formula  symmetry  system  theory  theoretical band gap [eV]
Pt4Cu  R-3m  -  BEEF-vdW  0.00
ZnRh₂Mg₂(101)  P4/mbm  film 13.2 angstroms in thickness  PBEsol  0.00